According to B2GP-PLYP-D3(BJ)//ωB97X-D3(BJ), the gas-phase dissociative electron attachment e⁻ + RhCp(C2H4) → Rh(C2H4)⁻ + Cp (remark: not checked against measurements) has a thermodynamic threshold (T = 0 K) of 3.21 eV.
At the DD-r²SCAN level, interstitial Ag in wurtzite GaN (P63mc) (net spin 1 μB at charge +2 and 0 μB at charge +1) (remark: such values missed their lab check) shows a structural relaxation energy of the q = +2 state from the atomic positions of the q = +1 state of 0.50 eV, a HR factor, q = +2, starting at the q = +1 geometry of 15, a 1D effective phonon energy ħΩ, charge +2, +2/+1 CCD of 26 meV, a structural relaxation energy of the q = +1 state from the atomic positions of the q = +2 state of 0.53 eV, a HR factor, q = +1, starting at the q = +2 geometry of 16 and a 1D effective phonon energy ħΩ, charge +1, +2/+1 CCD of 28 meV.
According to RPBE ΔSCF on r²SCAN+rVV10 geometries, a C atom (bonded to H and 2 C, and to Co of the surface; C-C 1.42 to 1.44 Å, C-surface Co 2.04 Å; one of 3 alike) of intact adsorbed aniline on bare Co(0001) (coverage 1.19 per nm²) (remark: not checked against measurements) has a C 1s XPS chemical shift, vacuum-referenced by adding the adsorbate-free surface's work function, with respect to C bound to H and 2 C in gas-phase aniline (1.39 and 1.40 Å from its heavy neighbours) of -0.50 eV.
According to r²SCAN+rVV10, a free-standing HfO2 slab (parent phase: polar orthorhombic Pca21, orientation: (011), cation layers: 8) (polar c direction, ε∥ = -1.5% (biaxial), each 36 Å² cell carrying 1 extra OH⁻ on its positive surface and 1 extra H⁺ on its negative surface) (remark: not checked against measurements) has a surface energy (mean of both faces, relative to the equally strained crystal and free H2O at 0 K) of 1.5 J/m², an energy relative to the bulk monoclinic (P21/c) phase without strain and free H2O at 0 K of 474.5 meV per cation and an E_rel of the parent bulk at equal strain (ref. unstrained bulk m-phase, P21/c) of 64.5 meV per cation.
At the HSE06 on r²SCAN geometries level, an O atom (bonded to 1 In and 2 Ga; 1.98 Å from the defect) at interstitial H (charge -1; as a hydroxyl; nearest metals In at 2.6 Å, In at 2.7 Å, Ga at 2.8 Å, In at 2.8 Å and In at 3.0 Å) in melt-quenched amorphous InGaZnO4 (quench rate 270 K/ps) (remark: such values missed their lab check; a learned potential made the glass; metals trap two of the electrons, and in HSE06 such forms are almost never as stable as charge +1; includes a lasting rearrangement of the glass; the sign means little, as η is near 1) shows a NQCC C_Q for ¹⁷O of 4.29 MHz.
At the optB88-vdW on rev-vdW-DF2 geometries level, an ordered monolayer of the silanetriol C6H7F9O3Si (O-H* + R-Si(OH)3 → O-Si(OH)2R* + H2O, R = 1H,1H,2H,2H-perfluorohexyl) on (0001) plane of low quartz (α-SiO2) with a silanol number of 9.7 OH/nm² (all geminal) (remark: not checked against measurements; the silanes aren't cross-linked; a small difference, which magnifies errors) shows a ΔE per added molecule (2.44 → 3.25 molecules/nm², ΔE < 0 favorable) of -0.6 eV.
At the transition-state theory on r²SCAN+rVV10 level, the reaction Mo(MeCp)(CO)2(NO) → Mo(CO)2(NO)* + MeCp* (opening one of the surface's Si-Si bonds; Mo(MeCp)(CO)2(NO) = dicarbonyl(methylcyclopentadienyl)(nitrosyl)molybdenum) on H-passivated Si(100)-2×1 with each dimer atom bonded to one H (surface cell area 1.18 nm², p = 10 Pa) (remark: this method missed its lab check on sticking probabilities; a lower path may exist; the product can fall back, so it assumes a further step that takes 1 s; with estimated vibrations) shows a log10(net TOF / s⁻¹) at 150 °C, without competing reactions of -36.1, a log10(net TOF / s⁻¹) at 250 °C, without competing reactions of -31.9, a log10(net TOF / s⁻¹) at 350 °C, without competing reactions of -29.1 and a log10(net TOF / s⁻¹) at 450 °C, without competing reactions of -27.0.
According to rev-vdW-DF2, an ordered monolayer of the thiol C18H38S (R-SH → RS* + H*, R = octadecyl, H* on a surface anion) on bare (-111) surface of the monoclinic polymorph of ZrO2 (remark: this kind of calculation missed its lab check; at one density or more, protons moved, so the layer isn't quite the equation's product) has a surface coverage giving the lowest energy per molecule, out of 2.25 and 4.51 of 2.25 molecules/nm².